DFT results

formula & symmetry & theory & result \\
\hline
Rb$_{5}$Np$_{2}$O$_{8}$(O$_{2}$)$_{2}$ & C2/m, No. 12 & r²SCAN & density of states at the Fermi energy including spin-orbit interaction 0.34 per eV per atom \\
Ba$_{2}$Au$_{7}$In & P$\bar{4}$m2, No. 115 & r²SCAN & density of states at the Fermi energy including spin-orbit interaction 0.41 per eV per atom \\
PdAuZnGa & F$\bar{4}$3m, No. 216 & r²SCAN & density of states at the Fermi energy including spin-orbit interaction 0.29 per eV per atom \\
Ca$_{2}$AlSn & P2$_{1}$/m, No. 11 & r²SCAN & density of states at the Fermi energy including spin-orbit interaction 0.39 per eV per atom \\
LaIrB & Cmce, No. 64 & r²SCAN & density of states at the Fermi energy including spin-orbit interaction 0.46 per eV per atom; cohesive energy with SOC 6.23 eV/atom \\
Sc$_{4}$MgC$_{2}$Te & P$\bar{6}$m2, No. 187 & r²SCAN & density of states at the Fermi energy including spin-orbit interaction 0.31 per eV per atom \\
beta-Ta$_{3}$Ge & - & r²SCAN & density of states at the Fermi energy including spin-orbit interaction 0.49 per eV per atom \\
CaScSb & P4/nmm, No. 129 & r2SCAN+rVV10 & density of states at the Fermi energy including spin-orbit interaction 0.24 per eV per atom \\